DFT results

RuCoNbSi₂ (space group I-4m2), same cell size and shape as NbCoNiSi₂ by DFT-PBEsol → lowest optical phonon at the zone centre (negative if imaginary) 151.5 cm⁻¹
W₂Ti₂C₃ (space group C2/m) by MACE-MPA-0 (machine-learned potential) → lowest optical phonon at the zone centre (negative if imaginary) 126.1 cm⁻¹
CrAs2 (space group C2/m), +4.5% uniaxial strain along [001], other dimensions held by DFT-r2SCAN → lowest optical phonon at the zone centre (negative if imaginary) 125.4 cm⁻¹
ZrBaP₂ (space group R-3m) by DFT-PBEsol → lowest optical phonon at the zone centre (negative if imaginary) 102.5 cm⁻¹
AlPOTeSe₂ (space group P1) by DFT-r2SCAN → lowest optical phonon at the zone centre (negative if imaginary) 44.68 cm⁻¹, mean electronic relative permittivity 5.455, long-wavelength refractive index (mean over directions) 2.336
zincblende zinc oxide, -2.4% strain applied along the [001] axis by DFT-PBEsol → lowest optical phonon at the zone centre (negative if imaginary) 375.4 cm⁻¹
SrInAlGe2 (space group P3m1) by DFT-HSE06 → lowest optical phonon at the zone centre (negative if imaginary) 60.09 cm⁻¹
GaInAs₂ (space group Pmc2₁) by DFT-PBEsol → lowest optical phonon at the zone centre (negative if imaginary) 40.07 cm⁻¹, mean lattice thermal conductivity at 300 K 14.45 W/(m K), mean lattice thermal conductivity at 300 K with a single isotope of each element 14.51 W/(m K); vs experimental value: In0.5Ga0.5As (alloy, F-43m): thermal conductivity 0.05 W/(cm K), or 5 W/(m K) (polycrystal, lattice part, minimum of the alloy series)